First-principles data

According to RPBE, an O vacancy near the Si(001)/SiO$_2$ boundary (model no. 2) (1.4 Å into the Si from interface 1, total charge 0, reaction: Si-Si + H2O → Si-OH + H-Si) (remark: one path at one site in one model; may include a change elsewhere in the stack; not checked against measurements) has an energy barrier from the initial state to the transition state of 1.22 eV, a reverse reaction barrier of 1.14 eV and a ΔE = E$_{final}$ − E$_{initial}$ of 0.08 eV.
According to HISS, regular O atom near the a-SiO$_2$/a-InGaZnO$_4$ interface (model 2) (5.7 Å into the amorphous SiO2 from interface 2, total charge +1, reaction: O-H → H on another O, sought towards the channel's middle) (remark: one path at one site in one model; not checked against measurements) has an energy barrier from the initial state to the transition state of 0.22 eV, a reverse reaction barrier of 0.34 eV and a ΔE = E$_{final}$ − E$_{initial}$ of -0.13 eV.
At the HSE06 level, a Si dangling bond with two C back-bonds and one N back-bond near the nitridated SiO<sub>2</sub>/4H-SiC(11-20) interface (0.6 Å into the 4H-SiC from interface 1, total charge +1, reaction: Si-H + H on an anion → bare Si + H2) (remark: one path at one site in one model; this method missed its lab check) shows an energy barrier from the initial state to the transition state of 2.12 eV, a reverse reaction barrier of 0.39 eV and a ΔE = E$_{final}$ − E$_{initial}$ of 1.72 eV.